Simulation summary

* bulk ZnO (P63mc) in which gallium occupies 6.25% of the zinc positions (impurity density 2.6×10²¹ cm⁻³), neutral dopants in a periodic supercell, undoped r2SCAN lattice parameters, without SOC: TASK on r2SCAN geometries (remark: the same calculation in HSE06 missed its lab check) m<sub>opt</sub>,∥c (undoped host, RBA, matched electron concentration) 0.545 m₀, Drude effective mass transverse to the c axis of the dopant-free host with the same number of electrons in rigid bands 0.567 m₀
* bulk GaN (P63mc) in which tellurium occupies 2.78% of the nitrogen positions (impurity density 1.2×10²¹ cm⁻³), neutral dopants in a periodic supercell, undoped r2SCAN lattice parameters, without SOC: TASK on r2SCAN geometries (remark: the same calculation in HSE06 missed its lab check) m<sub>opt</sub>,∥c (undoped host, RBA, matched electron concentration) 0.409 m₀, Drude effective mass transverse to the c axis of the dopant-free host with the same number of electrons in rigid bands 0.465 m₀
* 4H-SiC (P63mc) with N on 1.56% of the C sites (7.6×10²⁰ cm⁻³), periodic array of neutral dopants, site beside 4 Si (quasi-cubic), at the undoped r2SCAN lattice, site symmetry 3m, no spin-orbit coupling: TASK on r2SCAN geometries (remark: the same calculation in HSE06 missed its lab check; another form is close in energy, and other methods may prefer it) m<sub>opt</sub>,∥c (undoped host, RBA, matched electron concentration) 0.497 m₀, Drude effective mass transverse to the c axis of the dopant-free host with the same number of electrons in rigid bands 0.373 m₀
* R3m-phase InGaZnO<sub>4</sub> doped on the In site at Sn/(Sn + In) = 11.1 at.% (1.4×10²¹ Sn atoms/cm³), Ga and Zn on separate crystal planes, periodically arranged neutral dopants, cell fixed to the undoped r2SCAN one, spin-orbit interaction omitted: LAK on r2SCAN geometries (remark: the same calculation in HSE06 missed its lab check) m<sub>opt</sub>,∥c (undoped host, RBA, matched electron concentration) 0.518 m₀, Drude effective mass transverse to the c axis of the dopant-free host with the same number of electrons in rigid bands 0.444 m₀